| Compound | System | Functional | Remark | Result |
|---|---|---|---|---|
| α-cristobalite SiO₂(101) with a single-silanol density of 4.9 nm⁻² | band of the O-H stretch of hydrogen-bonded OH bonded to Si (the lower in wavenumber of 2 such; one mode per cell) at the reacting site after the step O-H* + SiMe3(NC4H8) → O-SiMe2(NC4H8)* + CH4, lateral cell size 1.6 nm² | DFT-PBEsol | not checked against measurements; the product may have lower forms; rough, from few k-points | absolute IR intensity A per cell (E ∥ surface, both directions summed) 1300 km/mol |
| Mo(110) (clean) | band of the C-H stretch of CH bonded to two C and Mo (one mode per cell) at the reacting site after the step RuCp2 → Ru(C5H5)* + C5H5*, lateral cell size 1.1 nm² | r²SCAN+rVV10 | not checked against measurements; the product may have lower forms | integrated IR absorption intensity per cell, polarised along the surface normal 0.0 km/mol |
| (-111) facet of monoclinic HfO₂ hydroxylated to 2.3 terminal and 2.3 bridging OH sites per nm² | band of the symmetric C-H stretch of CH2 bonded to two C (one mode per cell) at the reacting site after the step O-H* + Ru(EtCp)(dmpd) → O-Ru(EtCp)* + Hdmpd (dmpd = 2,4-dimethylpentadienyl), lateral cell size 1.3 nm² | DFT-PBEsol | not checked against measurements; the product may have lower forms | integrated IR absorption intensity per cell, polarised along the surface normal 14 km/mol |
| (10-10) surface of β-Si₃N₄ bearing 4.5 NH₂ and 4.5 NH per square nanometer | band of the Hf-N stretch of N bonded to two C and Hf (mixed with the rock of CH3 bonded to N; 2 modes per cell) at the reacting site after the step N-H* + Hf(NMe2)4 → N-Hf(NMe2)3* + HNMe2, lateral cell size 1.3 nm² | r²SCAN+rVV10 | not checked against measurements; the product may have lower forms; less sure, as it couples to atoms that were held | integrated IR absorption intensity per cell, polarised along the surface normal 12 km/mol |